We ran HSE06 on a lithium–hydrogen defect pair (Li_{Ga}–Hᵢ) in beta-Ga₂O₃ (charge 0, spin 1/2, on the Ga site with 4 O at a mean 1.84 Å, about C1 symmetry, nucleus: Ga with 4 O at 1.82 to 1.89 Å, 1.89 Å from the atom with the most spin) (remark: the sign means little, as η is near 1) and found that its ⁶⁹Ga quadrupolar coupling constant CQ is -23.1 MHz and its quadrupole asymmetry parameter is 0.98.

When a scandium–vacancy defect pair (Sc_{Ga}–V_{N}) in wurtzite GaN (charge -1, spin 1, about Cs symmetry, nucleus: Ga with 3 N at 1.99 to 2.00 Å, 2.87 Å from the atom with the most spin) is calculated with HSE06 (remark: the ground state is unsure), the ⁶⁹Ga quadrupolar coupling constant CQ is 11.2 MHz, the quadrupole asymmetry parameter is 0.84, the site spin magnetisation (Voronoi-cell integration) is 0.273 electrons, the spin-up minus spin-down s occupation in the atom's PAW sphere is 0.073 electrons, the p-orbital spin population in the atom's PAW sphere is 0.080 electrons and the atomic d spin population ρd (PAW sphere) is 0.011 electrons.